Simulation summary

According to transition-state theory on rev-vdW-DF2//r²SCAN+rVV10, HfCl4 adsorbed on a full inhibitor layer of trimethoxy(propyl)silane (bound by Si(nPr)(OMe)3 + H* → SiC5H13O2* + CH4O; 2.0 per nm²) on amorphous WO3 with 4.1 OH/nm² (model of the native oxide on W) (slab cell with a surface area of 1.46 nm²) (remark: not checked against measurements; one patch of a glass that a learned potential made; with estimated vibrations) has an Arrhenius activation energy of molecular desorption at 250 °C of 0.63 eV, a lg(k_des/s⁻¹), molecular desorption, T = 150 °C of 10.0, a lg(k_des/s⁻¹), molecular desorption, T = 250 °C of 11.5 and a lg(k_des/s⁻¹), molecular desorption, T = 350 °C of 12.5. According to transition-state theory on r²SCAN+rVV10, the reaction [C3H5O]* + Ru(tmm)(CO)3 → [C3H5O]Ru(tmm)(CO)2* + CO (Ru(tmm)(CO)3 = tricarbonyl(trimethylenemethane)ruthenium) at a full inhibitor layer of acetone (bound by acetone → C3H5O* + ½ H2; 3.4 per nm²), less one molecule per cell, on pristine TiN(100) (lateral cell area 1.78 nm², under 10 Pa of gas) (remark: not checked against measurements; with estimated vibrations) has a log10(k_des/s⁻¹) of the gaseous product at 250 °C of 12.8 and a log10 of the reactive uptake coefficient at 250 °C of -12.4. At the transition-state theory on r²SCAN+rVV10 level, the reaction MoO2Cl2 → MoO2Cl* + Cl* at a full inhibitor layer of butanethiol (bound by BuSH → C4H9S* + ½ H2; 5.4 per nm²) on Pt(111) (clean surface) (lateral cell area 1.67 nm², under 10 Pa of gas) (remark: not checked against measurements; from a constrained structure, not a true saddle; the top may be a constrained point on the way into the layer; the top of the way in, as none of the reaction's own was located; with estimated vibrations) shows a log10 of the forward prefactor in s⁻¹ at 400 °C, with the adsorbed state as the initial state of 12.6. According to rev-vdW-DF2//r²SCAN+rVV10, bis(ethylcyclopentadienyl)ruthenium adsorbed on a full inhibitor layer of butyltrihydroxysilane (bound by Si(nBu)(OH)3 → SiC4H11O3* + ½ H2; 5.4 per nm²), less one molecule per cell, on Cu(111) (clean surface) (slab cell with a surface area of 1.48 nm²) (remark: not checked against measurements; the reference layer relaxed to a lower form) has an energy of molecular adsorption, with negative values meaning bound of -0.48 eV. According to transition-state theory on HSE06-D3(BJ)//r²SCAN+rVV10, the reaction O-H* + HfCl4 → O-HfCl3* + HCl at a full inhibitor layer of trimethoxy(propyl)silane (bound by Si(nPr)(OMe)3 + H* → SiC5H13O2* + CH4O; 2.0 per nm²) on amorphous TiO2 film surface with an areal OH density of 4.1/nm² (lateral cell area 1.46 nm², under 10 Pa of gas) (remark: not checked against measurements; from a constrained structure, not a true saddle; one patch of a glass that a learned potential made; the rate leaves out the wait in a deeper state, so may be far too fast; the top may be a constrained point on the way into the layer; with estimated vibrations) has a log10 of the net rate per site in s⁻¹ at 350 °C, ignoring competing reactions of 3.9. According to transition-state theory on HSE06-D3(BJ)//r²SCAN+rVV10, the reaction O-H* + HfCl4 → O-HfCl3* + HCl at a full inhibitor layer of (dimethylamino)trimethylsilane (bound by SiMe3(NMe2) + H* → SiC3H9* + C2H7N; 3.4 per nm²), less one molecule per cell, on Si(100)(2×1) saturated with one OH/H pair per dimer (all OH on one side of the row) (lateral cell area 1.18 nm², under 10 Pa of gas) (remark: not checked against measurements; from a constrained structure, not a true saddle; with estimated vibrations) has a log10 of the net rate per site in s⁻¹ at 150 °C, ignoring competing reactions of -0.2, a log10 of the net rate per site in s⁻¹ at 250 °C, ignoring competing reactions of -0.3 and a log10 of the net rate per site in s⁻¹ at 350 °C, ignoring competing reactions of -0.4. According to optB88-vdW//r²SCAN+rVV10, the reaction N-H* + Cu(dmap)2 → N-Cu(dmap)* + Hdmap (Cu(dmap)2 = bis(1-dimethylamino-2-propoxo)copper) on amorphous Si3N4 with 4.3 NH2 and 4.3 NH per nm² (2.33 nm² cell) (remark: not checked against measurements; its edge-sharing tetrahedra may be unusually reactive; one patch of a glass that a learned potential made; the slab has a lower form) has a ΔE, separated reactants → adsorbed products of -1.03 eV, a reaction energy between isolated reactants and isolated products of 0.16 eV and an E_des of the gaseous product of 1.20 eV. At the transition-state theory on r²SCAN+rVV10 level, MoO2Cl2 adsorbed on a full inhibitor layer of octylphosphonic acid (bound by OctPO3H2 → PC8H18O3* + ½ H2; 5.9 per nm²) on Mo(110) (clean surface) (slab cell with a surface area of 1.54 nm²) (remark: not checked against measurements; with estimated vibrations) shows an Arrhenius activation energy of molecular desorption at 400 °C of 0.45 eV, a log10 A (s⁻¹), molecular desorption, 400 °C of 16.4, a lg(k_des/s⁻¹), molecular desorption, T = 250 °C of 12.0 and a lg(k_des/s⁻¹), molecular desorption, T = 400 °C of 13.0. At the transition-state theory on rev-vdW-DF2//r²SCAN+rVV10 level, MoCl5 adsorbed on a full inhibitor layer of (dimethylamino)dimethyl(octyl)silane (bound by SiMe2(nOct)(NMe2) + H* → SiC10H23* + C2H7N; 2.8 per nm²) on amorphous SiO2 film surface with an areal OH density of 4.1/nm² (lateral cell area 1.45 nm², under 10 Pa of gas) (remark: not checked against measurements; one patch of a glass that a learned potential made; the slab has a lower form; with estimated vibrations) shows a log10(θ) at adsorption-desorption equilibrium for the intact molecule, 400 °C, reactions ignored of -7.6. According to transition-state theory on r²SCAN+rVV10, the reaction [C6H6N]* + WOCl4 → Cl* + [C6H6N]WOCl3 at a full inhibitor layer of aniline (bound by aniline + OH* → C6H6N* + H2O; 4.5 per nm²) on amorphous Al2O3 with 7.2 OH per nm² (1.11 nm² cell, gas at 10 Pa) (remark: not checked against measurements; from a constrained structure, not a true saddle; one patch of a glass that a learned potential made; the constraint may raise the top; the slab has a lower form; with estimated vibrations) has a log10 of the net rate per site in s⁻¹ at 250 °C, ignoring competing reactions of -16.9, a log10 of the net rate per site in s⁻¹ at 400 °C, ignoring competing reactions of -13.2 and a log10 of the net rate per site in s⁻¹ at 550 °C, ignoring competing reactions of -10.8. At the transition-state theory on r²SCAN+rVV10 level, the reaction OH* + OctPO3H2 → C8H18O3P* + H2O (with further changes of bonds; OctPO3H2 = octylphosphonic acid) on amorphous HfO2 film surface with an areal OH density of 6.7/nm² (lateral cell area 2.39 nm², under 10 Pa of gas) (remark: this method missed its lab check on sticking probabilities; a lower path may exist; no saddle was found; one patch of a glass that a learned potential made; other bonds change too; with estimated vibrations) shows a log10 of the net rate per site in s⁻¹ at 150 °C, ignoring competing reactions of 4.3, a log10 of the net rate per site in s⁻¹ at 250 °C, ignoring competing reactions of 4.2, a log10 of the net rate per site in s⁻¹ at 350 °C, ignoring competing reactions of 4.2 and a log10 of the net rate per site in s⁻¹ at 450 °C, ignoring competing reactions of 4.1. At the transition-state theory on rev-vdW-DF2//r²SCAN+rVV10 level, tricarbonyl(trimethylenemethane)ruthenium adsorbed on a full inhibitor layer of aniline (bound by aniline + OH* → C6H6N* + H2O; 3.3 per nm²), less one molecule per cell, on hydroxylated hexagonal La2O3(0001), with 10.0 OH per nm² (1.20 nm² cell) (remark: not checked against measurements; the slab has a lower form; the surface has many forms, and lower ones may exist; with estimated vibrations) shows an Arrhenius activation energy of molecular desorption at 250 °C of 0.52 eV, a lg(k_des/s⁻¹), molecular desorption, T = 150 °C of 11.3 and a lg(k_des/s⁻¹), molecular desorption, T = 250 °C of 12.5.